DFT results

1. In3Al2PSb4 (R3m), biaxially strained by +2% in the (0001) plane: PET-OMat-S (machine-learned potential) lowest zone-center optical phonon frequency (negative if imaginary) 25.06 cm^-1
2. Hg4ZnSe2Te3 (R3m), biaxially strained by -2% in the (11-20) plane: DFT-r2SCAN lowest zone-center optical phonon frequency (negative if imaginary) 14.36 cm^-1
3. Nb6VPt (Pm-3): PET-OMat-S (machine-learned potential) lowest zone-center optical phonon frequency (negative if imaginary) 109.5 cm^-1
4. MoP (P-6m2), +2.4% shear strain between [11-20] and [0001]: DFT-PBEsol lowest zone-center optical phonon frequency (negative if imaginary) 389.6 cm^-1
5. In5P4Sb (Imm2): PET-OMAD-S (machine-learned potential) lowest zone-center optical phonon frequency (negative if imaginary) 41.33 cm^-1
6. Ca4Cu4SbAs3 (I4mm), at 20 GPa: DFT-PBEsol lowest zone-center optical phonon frequency (negative if imaginary) 81.47 cm^-1
7. Pb5SnTe6 (C2/m), biaxially strained by +2.25% in the (100) plane, cell otherwise fixed: PET-MAD-S 1.6 (machine-learned potential) lowest zone-center optical phonon frequency (negative if imaginary) -40.87 cm^-1
8. KRhSe2 (R3m), biaxially strained by -1.5% in the (0001) plane: PET-OMAD-S (machine-learned potential) lowest zone-center optical phonon frequency (negative if imaginary) 97.37 cm^-1
9. LiAsN2 (I-42d): PET-MAD-S 1.6 (machine-learned potential) lowest zone-center optical phonon frequency (negative if imaginary) 288.2 cm^-1
10. zinc-blende SiGe (F-43m), +1.2% [001] uniaxial strain: PET-OMAD-S (machine-learned potential) lowest zone-center optical phonon frequency (negative if imaginary) 400.1 cm^-1
11. BaO (P42/mnm): DFT-r2SCAN lowest zone-center optical phonon frequency (negative if imaginary) 28.51 cm^-1
12. CaCu4Sn (F-43m): DFT-HSE06 lowest zone-center optical phonon frequency (negative if imaginary) 95.95 cm^-1
13. Ti5NbC3N3 (P3m1): DFT-PBEsol lowest zone-center optical phonon frequency (negative if imaginary) 117.0 cm^-1, basal-plane ρe-ph at 300 K 17.33 micro-ohm cm, phonon-induced electrical resistivity in the c direction at 300 K 24.34 micro-ohm cm, electron-phonon coupling constant λ 0.531, electron mean free path at 300 K 5.735 nm
14. CdSiN2 (I-42d), at p = 20 GPa: r²SCAN+D3(BJ)-ATM lowest zone-center optical phonon frequency (negative if imaginary) 135.0 cm^-1, mean clamped-ion dielectric constant 5.139, polarization-averaged long-wavelength refractive index 2.267, extraordinary minus ordinary refractive index -0.057
15. BaPtF (R-3m): DFT-PBEsol lowest zone-center optical phonon frequency (negative if imaginary) 54.49 cm^-1, isotropic average of the lattice thermal conductivity tensor at 300 K 5.852 W/mK, lattice thermal conductivity perpendicular to the c axis at 300 K 7.576 W/mK, c-axis component of the lattice thermal conductivity tensor at 300 K 2.404 W/mK, directionally averaged lattice thermal conductivity at 300 K without isotope scattering 5.881 W/mK
16. In3Al2P3As2 (R3m): PET-OMat-S (machine-learned potential) lowest zone-center optical phonon frequency (negative if imaginary) 38.61 cm^-1